With WC, we obtain for Sn$_{2}$CaK$_{2}$S$_{4}$ in C2/m (+2.4% biaxial strain in the (100) plane) a theoretical smallest direct gap of 1.052 eV. Calculations on h-magnesium oxide in P6$_{3}$/mmc (+1.5% biaxial strain in the (11-20) plane, other dimensions held) with TPSSh yield a theoretical smallest direct gap of 4.172 eV, an energy relative to the unstrained cell of 4.393 meV/atom and a mean in-plane stress, positive in tension of 4.309 GPa. Measurements on unstrained MgO (magnesia, Fm-3m) find a band gap of 7.8 eV. With DFT-HSE06, we obtain for SnMgSe2 in P63mc (-0.8% uniaxial strain along [1-100]) a theoretical smallest direct gap of 2.067 eV. With HSE03, we obtain for 4H-silicon carbide (-0.5% biaxial strain in the (10-10) plane) a theoretical smallest direct gap of 4.158 eV. When unstrained SiC (cubic, F-43m) is measured, the smallest direct gap is 6.0 eV (300 K). Calculations on Na2PbGeSe4 in Cm (+2.25% biaxial strain in the (010) plane, other dimensions held) with LC-ωPBE yield a theoretical smallest direct gap of 6.904 eV. With DFT-PBEsol, we obtain for BaSrSn2N4 in I-4 (+0.5% uniaxial strain along [110]) a theoretical smallest direct gap of 1.244 eV. Calculations on ordered AlAs$_{0.5}$Sb$_{0.5}$ in R3m (+3% uniaxial strain along [0001], other dimensions held) with DFT-HSE06 yield a theoretical smallest direct gap of 0.982 eV. Calculations on Li2CdGeS3Se in Cm with DFT-HSE06 yield a theoretical smallest direct gap of 3.011 eV. With HSEsol, we obtain for Al$_{2}$Ga$_{2}$BP$_{5}$ in R3m (+1.5% biaxial strain in the (10-10) plane, other dimensions held) a theoretical smallest direct gap of 1.508 eV. Calculations on GaNaCs$_{2}$Br$_{6}$ in Fm-3m (on the lattice of Cs2NaInBr6) with TM yield a theoretical smallest direct gap of 1.738 eV. With revPBE0, we obtain for ZrNH in F-43m a theoretical smallest direct gap of 3.645 eV. Calculations on ZnGeO3 in P-1 with DFT-PBEsol yield a theoretical smallest direct gap of 2.173 eV.